{"formula": "Sc4AsTe3", "sg": "P63/mmc", "xc": "r²SCAN+rVV10, harmonic", "lowest optical phonon at Γ (negative if imaginary) by r2SCAN [cm⁻¹]": 41, "highest phonon at Γ without the LO shift by r2SCAN [cm⁻¹]": 251, "lowest phonon among the waves that double the cell (negative if imaginary) by r2SCAN [cm⁻¹]": 22, "most imaginary phonon (negative, or 0 if there is none) by r2SCAN [cm⁻¹]": 0, "top of the phonon spectrum by r2SCAN [cm⁻¹]": 251, "mean phonon frequency by r2SCAN [cm⁻¹]": 159}